Simulation summary

[ωB97X-D3(BJ)] gaseous CdH2, name: cadmium dihydride: Hirshfeld atomic charge of Cd = 0.34 e, q_Hirshfeld per H atom = -0.17 e
[ωB97X-D3(BJ)] gaseous CdMe2⁺, doublet, cation of: dimethylcadmium: Hirshfeld atomic charge of Cd = 0.67 e, Hirshfeld group charge of each methyl ligand = 0.17 e, Cd Hirshfeld spin population = 0.01, Hirshfeld spin population ρ_spin of each coordinated methyl group = 0.49
[ωB97X-D3(BJ)] gaseous CdBr2⁻, doublet, anion of: cadmium dibromide: Hirshfeld atomic charge of Cd = 0.08 e, q_Hirshfeld per Br atom = -0.54 e, Cd Hirshfeld spin population = 0.75, per-atom Br Hirshfeld spin population = 0.12
[ωB97X-D3(BJ)] gaseous CdMe⁺, singlet, cation of: methylcadmium: Hirshfeld atomic charge of Cd = 0.88 e, methyl ligand Hirshfeld charge q(Me) = 0.12 e
[ωB97X-D3(BJ)] gaseous CdCl⁺, singlet, cation of: cadmium monochloride: Hirshfeld atomic charge of Cd = 1.10 e, Hirshfeld atomic charge of Cl = -0.10 e